{"formula": "Y2O2Te", "sg": "I4/mmm", "case": "+0.8% biaxial strain in the (110) plane", "xc": "HSE", "calculated lowest direct bandgap [eV]": 3.061}